{"formula": "P–S pair (neutral atoms, isolated)", "case": "lowest state identified, spin-unrestricted SCF", "xc": "scalar-relativistic r²SCAN", "expectation value of S² at a separation of 0.125 Å": 0.75, "expectation value of S² at a separation of 0.15 Å": 0.75, "expectation value of S² at a separation of 0.2 Å": 0.75, "expectation value of S² at a separation of 0.25 Å": 0.75, "expectation value of S² at a separation of 0.3 Å": 0.75, "expectation value of S² at a separation of 0.35 Å": 0.75}
{"formula": "amorphous Al2O3 surface with an OH density of 7.2 nm⁻²", "case": "reaction [C6H5O]* + MoO2Cl2 → Cl* + [C6H5O]MoO2Cl at a full inhibitor layer of phenol (bound by phenol + OH* → C6H5O* + H2O; 3.6 per nm²), 1.11 nm² supercell", "xc": "HSE06-D3(BJ)//r²SCAN+rVV10", "remark": "not checked against measurements; one patch of a glass that a learned potential made; the slab has a lower form", "overall energy change of reaction from isolated reactants to isolated products [eV]": 0.64}
{"formula": "Cl on S's site beside Cl on S's site in the same plane in free-standing monolayer 2H-WS2", "xc": "HSE", "remark": "the spin is unsure; such sites, shapes and spins missed their lab check", "net spin magnetic moment (q = 0) [μ_B]": 2}
{"formula": "monoclinic ZrO2", "case": "La_Zr, charge +1, spin 1, about C1 symmetry, nucleus: La with 7 O at 2.32 to 2.42 Å, part of the defect, 2.35 Å from the atom with the most spin", "xc": "PBEsol on HSE06 geometries", "remark": "a lower, rearranged state exists; the isotropic part lacks core polarization", "isotropic hyperfine constant a_iso of ¹³⁹La [MHz]": 65.6, "anisotropic ¹³⁹La hyperfine coupling constant b (A∥ = a + 2b) [MHz]": -19.1}
{"formula": "an O vacancy with added NH near the interface of amorphous SiO2 on amorphous InGaZnO4", "case": "6.4 Å into the amorphous InGaZnO4 from interface 1", "xc": "r²SCAN", "remark": "one site in one model; the glass itself may hold the carrier; the passivant doesn't stay bonded at the defect; includes a wider rearrangement of the stack; an unsure charge correction; the same calculation in HSE06 missed its lab check", "(+4/+3) charge transition level above the a-InGaZnO4 VBM [eV]": 0.13, "(+3/0) charge transition level above the a-InGaZnO4 VBM [eV]": 0.93}
{"formula": "Gd-doped wurtzite GaN with Gd on 16.7% of cation sites", "case": "cell and ions relaxed to zero stress, single Ga40Gd8N48 SQS cell", "xc": "r²SCAN+rVV10", "mass density ρ [g/cm3]": 6.613, "effective polar phonon frequency normal to the c axis [cm-1]": 510, "effective frequency of polar phonons polarized along c [cm-1]": 461}
{"formula": "bare Mo(110) surface", "case": "reaction [C5H4N]* + Hf(NMe2)4 → NMe2* + [C5H4N]Hf(NMe2)3* (Hf(NMe2)4 = tetrakis(dimethylamido)hafnium) at a full inhibitor layer of pyridine (bound by pyridine → C5H4N* + ½ H2; 4.6 per nm²), less one molecule per cell,, 1.54 nm² supercell", "xc": "optB88-vdW//r²SCAN+rVV10", "remark": "not checked against measurements", "E(adsorbed products) − E(separated reactants) [eV]": -0.20}
{"formula": "gas-phase dissociation SnCl3(OPh) → SnCl3 + OPh", "xc": "r²SCAN-D4//ωB97X-D3(BJ)", "remark": "not checked against measurements", "bond strength (BDE, 0 K) [eV]": 2.10}
{"formula": "surface reaction Rh(CH2CHCH2)(ads) + O(ads) → Rh(CH2CHCH)(ads) + OH(ads) on Rh(211)", "xc": "harmonic transition-state theory on rev-vdW-DF2", "remark": "this method missed its lab check on barriers", "log₁₀(k_1/s⁻¹), forward step, per site with θ = 1 for each adsorbed reactant, T = 200 °C": 0.5, "log₁₀(k_1/s⁻¹), forward step, per site with θ = 1 for each adsorbed reactant, T = 300 °C": 2.6, "log₁₀(k_1/s⁻¹), forward step, per site with θ = 1 for each adsorbed reactant, T = 400 °C": 4.1, "log10(k_rev/s⁻¹) at 300 °C, per site at unit coverages": 1.4}
{"formula": "diamond cubic Si", "sg": "Fd-3m", "case": "Hf on Si's site, with the pure elements as reservoirs", "xc": "r²SCAN with HSE06 band edges", "remark": "not checked against measurements", "formation energy with the Fermi level at midgap [eV]": 2.30, "equilibrium charge state for a mid-gap Fermi level [e]": 0.00}
{"formula": "isolated slab with 8 metal-atom layers built from bulk ferroelectric Pca21 HfO2 in the (011) orientation", "case": "P along [001], double-sided H2O adsorption (1 per face) with 1 H⁺ removed at P+ and re-adsorbed at P−, all per 37 Å² cell", "xc": "r²SCAN+rVV10", "remark": "not checked against measurements", "interlayer spacing between cation layers 1 and 2 (numbered from the positively polarized surface) [angstrom]": 1.382, "interlayer spacing between cation layers 2 and 3 (numbered from the positively polarized surface) [angstrom]": 1.969, "interlayer spacing between cation layers 3 and 4 (numbered from the positively polarized surface) [angstrom]": 1.722, "interlayer spacing between cation layers 4 and 5 (numbered from the positively polarized surface) [angstrom]": 1.816, "interlayer spacing between cation layers 5 and 6 (numbered from the positively polarized surface) [angstrom]": 1.744, "interlayer spacing between cation layers 6 and 7 (numbered from the positively polarized surface) [angstrom]": 1.843}
{"formula": "gas-phase dissociation P(tBu)Cl2 → PCl2 + tBu", "xc": "B2GP-PLYP-D3(BJ)//ωB97X-D3(BJ)", "remark": "not checked against measurements", "bond strength (BDE, 0 K) [eV]": 2.73}